Simulation summary

| compound | symmetry | case | functional | volume [Å³/atom] |
|---|---|---|---|---|
| Li5In4 | P-3m1 | +2.4% uniaxial strain along [11-20] | PET-OMAD-S (machine-learned potential) | 19 |